DFT results

Calculations on an O vacancy near the interface of SiO2 on Si-strained Si0.75Ge0.25(001) (5.7 Å into the amorphous SiO2 from interface 1, total charge 0, reaction: Si-Si + a free H atom → Si• + H-Si, or a bridge of H) with r2SCAN+rVV10 (remark: one path at one site in one model; not checked against measurements) yield an activation energy of the reverse reaction of 1.65 eV.

With RPBE//r2SCAN+rVV10, we obtain for the reaction O-H* + SiMe3(NEt2) → O-SiMe3* + HNEt2 (first ligand exchange) on amorphous SiO2 surface bearing 4.1 OH groups per nm² (1.45 nm² cell) (remark: r2SCAN+rVV10 missed its lab check on barriers; a higher saddle may lie on the way; one patch of a glass that a learned potential made; the reference surface relaxed to a lower form; the saddle covers only a later part of the step; the saddle covers only part of the step) a ΔE‡_rev (adsorbed products) of 1.07 eV.

Calculations on the reaction PH3(g) + Cl* → PH2* + HCl(g) (exchange with a surface group; the two bonds swap partners) at a surface Ge atom on Cl-covered Ge(111) (1.25 nm² cell) with rev-vdW-DF2//r2SCAN+rVV10 (remark: not checked against measurements; a higher saddle may lie on the way; the saddle covers only a later part of the step; the saddle covers only part of the step) yield a ΔE‡_rev (adsorbed products) of 1.25 eV.